{"compound": "BiSb", "space_group": "P63mc", "method": "r2SCAN+rVV10", "cell volume per atom [A^3/atom]": 43.8}
{"compound": "Mn2Al3", "space_group": "No. 139", "method": "r2SCAN meta-GGA", "cell volume per atom [A^3/atom]": 14.2}
{"compound": "LiTe2", "space_group": "No. 205", "system": "no spin", "method": "r2SCAN+rVV10", "cell volume per atom [A^3/atom]": 27.4}
{"compound": "La3Ag", "space_group": "No. 167", "method": "r2SCAN+rVV10", "cell volume per atom [A^3/atom]": 32.3}
{"compound": "ordered Ge0.0625Si0.9375C", "space_group": "No. 111", "method": "HSE06 hybrid DFT", "cell volume per atom [A^3/atom]": 10.4}
{"compound": "Pb2BiCu3O7", "space_group": "No. 47", "method": "r2SCAN meta-GGA", "cell volume per atom [A^3/atom]": 13.1}
{"compound": "TaSbO5", "space_group": "No. 2", "method": "r2SCAN meta-GGA", "cell volume per atom [A^3/atom]": 11.8}
{"compound": "LiBiSe2", "space_group": "P3m1", "method": "r2SCAN+rVV10", "cell volume per atom [A^3/atom]": 26.1}
{"compound": "Cu2MgO4", "space_group": "No. 227", "method": "r2SCAN meta-GGA", "cell volume per atom [A^3/atom]": 10.2}
{"compound": "Zn3MnO4", "space_group": "I-42m", "method": "r2SCAN+U", "cell volume per atom [A^3/atom]": 12.2}
{"compound": "TiCo6Ga5", "space_group": "Cmmm", "method": "r2SCAN meta-GGA", "cell volume per atom [A^3/atom]": 11.9}
{"compound": "Rb4Ga4Ge19", "space_group": "No. 218", "method": "r2SCAN meta-GGA", "cell volume per atom [A^3/atom]": 23.4}